First-principles data

Cu2Al3 (space group P-3m1) by MN15-L -> density of states within about 0.4 eV of the Fermi level 0.232 states/eV per atom
MgTi2O4 (space group Fd-3m), Mn substituting for Ti, 25% Mn by r²SCAN -> density of states within about 0.4 eV of the Fermi level 0.250 states/eV per atom, spin polarisation near the Fermi level 76.98 %, net spin moment of the cell 6.996 μB, largest spin moment on one atom 4.297 μB
Pd2Sn (space group Pnma), W substituting for Sn, 1 in 8 by rev-vdW-DF2 -> density of states within about 0.4 eV of the Fermi level 0.494 states/eV per atom
PdPtHf<sub>4</sub> (space group #123), Ti<sub>Hf</sub> (next to 9 Hf, 1 Pd and 4 Pt), with 6.25% titanium by v2-sregTM -> density of states within about 0.4 eV of the Fermi level 0.623 states/eV per atom
Cu<sub>4</sub>Ni<sub>3</sub>Co (space group #35), Cu<sub>Co</sub>[0], simulation box of 32 atoms by r²SCAN -> density of states within about 0.4 eV of the Fermi level 0.821 states/eV per atom, spin polarisation near the Fermi level -53.96 %, net spin moment of the cell 10.91 μB, largest spin moment on one atom 1.997 μB
Cu<sub>5</sub>PdY<sub>6</sub> (space group #65) by GGA-PBEsol -> density of states within about 0.4 eV of the Fermi level 0.687 states/eV per atom
Cs2ZnF5 (space group P4/mmm), neutral F vacancy (6-fold site), 32-atom cell by GGA-PBEsol -> density of states within about 0.4 eV of the Fermi level 0.504 states/eV per atom
W<sub>6</sub>Ti (space group #166), Hf<sub>Ti</sub>, 1 out of 4 by optB88-vdW -> density of states within about 0.4 eV of the Fermi level 0.465 states/eV per atom
rock-salt hafnium carbide, Pd<sub>Hf</sub>, with 12.5% palladium by GGA-PBEsol -> density of states within about 0.4 eV of the Fermi level 0.162 states/eV per atom
Hf3TiMo4N4 (space group I4mm) by r2SCAN+D3(BJ)-ATM -> density of states within about 0.4 eV of the Fermi level 0.433 states/eV per atom, energy of mixing from HfMoN and TiMoN in the P4/nmm structure 13.37 meV/atom
TiCr<sub>4</sub>Se<sub>8</sub> (space group #164), As<sub>Se</sub> (4-fold site), 1 out of 16 by GGA-PBEsol -> density of states within about 0.4 eV of the Fermi level 0.471 states/eV per atom, spin polarisation near the Fermi level 40.04 %, net spin moment of the cell 20.36 μB, largest spin moment on one atom 2.659 μB
Cu<sub>7</sub>Ag (space group #65), Li<sub>Ag</sub>, 1 out of 4 by r²SCAN -> density of states within about 0.4 eV of the Fermi level 0.281 states/eV per atom